Se(NiPr2)⁺ + H + 2e⁻ channel in electron ionization of gaseous SeH(NiPr2) / CCSD(T)//ωB97X-D3(BJ) (remark: not checked against measurements) / 0 K thermochemical threshold energy 9.81 eV
the gas-phase dissociative ionization e⁻ + VCl3(OtBu) → VCl3 + OtBu⁺ (rearranged) + 2 e⁻ / ωB97M-V//ωB97X-D3(BJ) (remark: not checked against measurements) / 0 K thermochemical threshold energy 9.09 eV
gas-phase ion-pair formation e⁻ + Y(NH2)(NMe2)2 → Y(NMe2)2⁺ + NH2⁻ + e⁻ / CCSD(T)//ωB97X-D3(BJ) (remark: not checked against measurements) / 0 K thermochemical threshold energy 8.65 eV
gas-phase dissociative ionization e⁻ + Zr(NMe2)3(OSiH3) → Zr(NMe2)3 + SiH3O⁺ (rearranged) + 2 e⁻ / ωB97M-V//ωB97X-D3(BJ) (remark: not checked against measurements) / 0 K thermochemical threshold energy 12.01 eV
gas-phase ion-pair formation e⁻ + GaH(NMe2) → GaH⁻ + NMe2⁺ (rearranged) + e⁻ / PBE0-D3(BJ)//ωB97X-D3(BJ) (remark: not checked against measurements) / 0 K thermochemical threshold energy 7.31 eV
gas-phase dissociative ionization e⁻ + Zr(tBu)(OMe)3 → Zr(OMe)3 + tBu⁺ + 2 e⁻ / PBE0-D3(BJ)//ωB97X-D3(BJ) (remark: not checked against measurements) / 0 K thermochemical threshold energy 9.20 eV
gas-phase dissociative electron attachment e⁻ + AsH2(hmds) → AsH2⁻ + hmds, hmds: bis(trimethylsilyl)amido / PBE0-D3(BJ)//ωB97X-D3(BJ) (remark: not checked against measurements) / 0 K thermochemical threshold energy 1.67 eV
process e⁻ + Mn(OH)(Me-amd)(g) → Mn(OH)(g) + Me-amd⁺(g, rearranged) + 2 e⁻, Me-amd: N,N'-dimethylacetamidinato / B2GP-PLYP-D3(BJ)//ωB97X-D3(BJ) (remark: not checked against measurements) / 0 K thermochemical threshold energy 12.07 eV
gas-phase ion-pair formation e⁻ + Se(NEtMe)2 → Se(NEtMe)⁻ + NEtMe⁺ (rearranged) + e⁻ / PBE0-D3(BJ)//ωB97X-D3(BJ) (remark: not checked against measurements) / 0 K thermochemical threshold energy 5.58 eV
gas-phase ion-pair formation e⁻ + RuH(hfac)(CO)2 → Ru(hfac)(CO)2⁺ + H⁻ + e⁻, hfac: hexafluoroacetylacetonato / ωB97M-V//ωB97X-D3(BJ) (remark: not checked against measurements) / 0 K thermochemical threshold energy 10.39 eV
gas-phase dissociative electron attachment e⁻ + SeCl(NHtBu) → SeCl⁻ + NHtBu / ωB97M-V//ωB97X-D3(BJ) (remark: not checked against measurements) / 0 K thermochemical threshold energy 0.12 eV
gas-phase dissociative ionization e⁻ + Ge(hmds)2 → Ge(hmds) + hmds⁺ (rearranged) + 2 e⁻, hmds: bis(trimethylsilyl)amido / r²SCAN-D4//ωB97X-D3(BJ) (remark: not checked against measurements) / 0 K thermochemical threshold energy 9.10 eV
the gas-phase dissociative ionization e⁻ + VCpF → VCp + F⁺ + 2 e⁻ / CCSD(T)//ωB97X-D3(BJ) (remark: not checked against measurements) / 0 K thermochemical threshold energy 24.03 eV
the gas-phase dissociative ionization e⁻ + Fe(CO)4(NMe3) → Fe(CO)4⁺ + NMe3 + 2 e⁻ / PBE0-D3(BJ)//ωB97X-D3(BJ) (remark: not checked against measurements; the double hybrid and the other functionals disagree; a ground state's spin is unsure) / 0 K thermochemical threshold energy 8.30 eV
gas-phase dissociative ionization e⁻ + CrO2(OH)(OtBu) → CrO(OH)(OtBu) + O⁺ + 2 e⁻ / PBE0-D3(BJ)//ωB97X-D3(BJ) (remark: not checked against measurements; the double hybrid and the other functionals disagree) / 0 K thermochemical threshold energy 17.92 eV
gas-phase ion-pair formation e⁻ + GaMe3(py) → GaMe2(py)⁺ + CH3⁻ + e⁻, py: pyridine / PBE0-D3(BJ)//ωB97X-D3(BJ) (remark: not checked against measurements) / 0 K thermochemical threshold energy 7.78 eV